Calculated properties

wurtzite GaSb (No. 186), at p = 3 GPa by DFT (PBEsol) → volumetric strain -5.035 %
Na2SnPbI6 (No. 123), at p = 3 GPa by DFT (PBEsol) → volumetric strain -12.25 %
h-MgO (P63/mmc), at 8 GPa by DFT (PBEsol) → volumetric strain -5.348 %
In4Ga2PAs5 (P3m1), at 3 GPa by DFT (PBEsol) → volumetric strain -4.424 %
Ga2NP (No. 160), at p = 6 GPa by DFT (PBE) → volumetric strain -5.217 %
NbWAl6 (No. 123), at p = 16 GPa by r2SCAN meta-GGA → volumetric strain -8.699 %
HfSi5C5Sn (No. 156), at p = 10 GPa by DFT (PBEsol) → volumetric strain -5.286 %
HfTiVN3 (No. 156), at p = 16 GPa by r2SCAN meta-GGA → volumetric strain -4.961 %
Ta6NbC7 (No. 166), at p = 9 GPa by DFT (PBEsol) → volumetric strain -2.471 %
ordered In0.4Ga0.6P (No. 160), at p = 2 GPa by DFT (PBEsol) → volumetric strain -2.469 %
Mg4CBr4 (No. 139), at p = 6 GPa by r2SCAN meta-GGA → volumetric strain -8.378 %
ScCdInO4 (No. 160), at p = 6 GPa by DFT (PBE) → volumetric strain -4.046 %